First-principles data

| compound | case | method | remark | enthalpy of reaction at 298 K [eV] |
|---|---|---|---|---|
| the reaction MoO2(acac)2(g) + 2 Si2H6(g) → Mo(s) + 2 CH3C(O)CHCCH2(g) + 4 SiO(g) + 7 H2(g) | acac: acetylacetonate | ωB97M-V with measured sublimation enthalpies | this method missed its lab check | 7.23 |